Calculated properties

Formula  Symmetry  System  Theory  Mean relative phonon linewidth at 300 K (r2SCAN) [%]
Br4HgSr  No. 88  -  Boltzmann equation in r2SCAN  9.5
In2OY4  No. 139  temperature: 300  Boltzmann equation in r2SCAN  25.4
β-potassium tetrahydridoborate  -  -  Boltzmann equation in r2SCAN  30.0
Cl6Fe2Tl  No. 162  temperature: 300  Boltzmann equation in r2SCAN  10.7